First-principles data

Formula & Case & Functional & Distance between H and As at the transition state, the shorter of two bonds the reaction forms [Å] & Distance between H and As at the transition state, the longer of two bonds the reaction forms [Å] & TS bond length of the H–H bond that is cleaved [Å] & ν$_i$(TS), lower bound [cm⁻¹] \\
\hline
clean β2(2×4)-reconstructed GaAs(001) & reaction H2(g) → H* + H* (dissociative adsorption) at the two atoms of one dimer (bare As and bare As), outermost-layer dimer, 2.55 nm² slab cell & r²SCAN+rVV10 & 1.66 & 1.72 & 1.25 & 1400 \\